| crystal | case | method | remark | result |
|---|---|---|---|---|
| hydroxylated monoclinic HfO2(-111), with 2.3 terminal OH and 2.3 bridging OH per nm² | MoCl5 adsorbed on a full inhibitor layer of (dimethylamino)trimethylsilane (bound by SiMe3(NMe2) + H* → SiC3H9* + C2H7N; 3.1 per nm²), 1.31 nm² cell | rev-vdW-DF2//r2SCAN+rVV10 | not checked against measurements | molecular ΔE_ads (negative for binding) -0.38 eV |
| methylated amorphous SiO2 (a model of SiOCH), with 2.8 Si-CH3 and 1.4 OH per nm², carrying the product of O-H* + CoCp2 → O-Co(C5H5)* + CpH | reaction Co(C5H5)* + H2 → CoH(C5H5)* + H* (with that H on an atom that held the fragment), 1.45 nm² supercell | r2SCAN+rVV10 | one patch of a glass that a learned potential made; the precursor's own reaction is doubtful; the slab may have a lower form | q_Bader of the reacting O atom at the transition state -1.44 e; q_Bader of the reacting Co atom at the transition state 0.81 e |